optB88-vdW//r2SCAN+rVV10 predicts that the reaction C3H7O* → C3H7* + O* at a full inhibitor layer of isopropanol (bound by iPrOH → C3H7O* + ½ H2; 4.0 per nm²) on clean W(110) (1.48 nm² cell) (remark: r2SCAN+rVV10 missed its lab check on layers' densities and losses; the products may lie far above their lowest places) has a reaction energy (to the adsorbed products) of -0.61 eV.
transition-state theory on r2SCAN+rVV10 predicts that the reaction Ru(PhEt)(Et-chd) → Ru(PhEt)* + Et-chd (Ru(PhEt)(Et-chd) = (1-ethyl-1,4-cyclohexadiene)(ethylbenzene)ruthenium) at a full inhibitor layer of butylphosphonic acid (bound by BuPO3H2 + OH* → PC4H10O3* + H2O; 0.7 per nm²) on methylated amorphous SiO2 (a model of SiOCH), with 2.8 Si-CH3 and 1.4 OH per nm² (1.45 nm² cell, gas at 10 Pa) (remark: not checked against measurements; no saddle was found; one patch of a glass that a learned potential made; the products lie above the transition state; the slab may have a lower form; with estimated vibrations) has a log10 of the net rate per site in s⁻¹, ignoring competing reactions (150 °C) of -35.5, a log10 of the net rate per site in s⁻¹, ignoring competing reactions (250 °C) of -27.9 and a log10 of the net rate per site in s⁻¹, ignoring competing reactions (350 °C) of -22.7.
r2SCAN+rVV10 predicts that the reaction Ru(tmm)(CO)3 → Ru(tmm)(CO)2* + CO* (Ru(tmm)(CO)3 = tricarbonyl(trimethylenemethane)ruthenium) at a full inhibitor layer of thiophene (bound by thiophene → C4H3S* + ½ H2; 4.7 per nm²), less one molecule per cell, on bare Cu(111) (1.48 nm² cell) (remark: not checked against measurements; the inhibitors move aside, over an unknown barrier) has a reaction energy (from the separated reactants to the adsorbed products) of -0.16 eV.
transition-state theory on optB88-vdW//r2SCAN+rVV10 predicts that the reaction O-[C3H9Si]* + InMe3 → O-InMe2* + [C3H9Si]Me (InMe3 = trimethylindium) at a full inhibitor layer of (dimethylamino)trimethylsilane (bound by SiMe3(NMe2) + H* → SiC3H9* + C2H7N; 2.5 per nm²), less one molecule per cell, on amorphous HfO$_{2}$ film surface with an areal OH density of 6.7/nm² (1.19 nm² cell, gas at 10 Pa) (remark: not checked against measurements; one patch of a glass that a learned potential made; with estimated vibrations) has a log10 of the net rate per site in s⁻¹, ignoring competing reactions (150 °C) of -17.4, a log10 of the net rate per site in s⁻¹, ignoring competing reactions (250 °C) of -14.6 and a log10 of the net rate per site in s⁻¹, ignoring competing reactions (350 °C) of -12.7.
r2SCAN+rVV10 gives RuO4 adsorbed on a full inhibitor layer of octylphosphonic acid (bound by OctPO3H2 → PC8H18O3* + ½ H2; 5.7 per nm²) on clean Ru(0001) (1.57 nm² cell) a shortest distance from the molecule's O to an inhibitor's H of 2.46 Å, a height of the precursor's Ru above the undisturbed layer's top heavy atom of 1.7 Å and a net Bader charge of the adsorbed molecule of -0.38 e.
transition-state theory on optB88-vdW//r2SCAN+rVV10 gives the reaction Mo(CO)6 → Mo(CO)5* + CO* at a full inhibitor layer of acetylacetone (enol) (bound by Hacac → C5H7O2* + ½ H2; 3.4 per nm²) on clean TiN (100) facet (1.78 nm² cell, gas at 10 Pa) (remark: not checked against measurements; its electronic state is in doubt; the product can fall back, so it assumes a further step that takes 1 s; with estimated vibrations) a log10 of the net rate per site in s⁻¹, ignoring competing reactions (150 °C) of -26.8, a log10 of the net rate per site in s⁻¹, ignoring competing reactions (250 °C) of -24.7 and a log10 of the net rate per site in s⁻¹, ignoring competing reactions (350 °C) of -23.2.
rev-vdW-DF2//r2SCAN+rVV10 gives the reaction [C5H5N]* + Ru(tmm)(CO)3 → [C5H5N]Ru(tmm)(CO)2* + CO (Ru(tmm)(CO)3 = tricarbonyl(trimethylenemethane)ruthenium) at a full inhibitor layer of pyridine (bound by pyridine → C5H4N* + H*; 2.0 per nm²), less one molecule per cell, on a-MoO$_{3}$ surface (4.1 OH nm⁻²) representing the native oxide of molybdenum (1.46 nm² cell) (remark: not checked against measurements; a structure isn't fully relaxed; one patch of a glass that a learned potential made) a reaction energy (from the separated reactants to the separated products) of 1.61 eV.
rev-vdW-DF2//r2SCAN+rVV10 gives the reaction MoOCl4 → MoCl4* + O* on Si$_{0.5}$Ge$_{0.5}$(100)-2×1 surface with one hydrogen atom bonded to each end of every dimer (1.22 nm² cell) (remark: r2SCAN+rVV10 missed its lab check on barriers; a higher saddle may lie on the way; an electron probably moves on adsorption; one random arrangement of the alloy; other bonds change too) an activation barrier (from the adsorbed state) of 1.03 eV.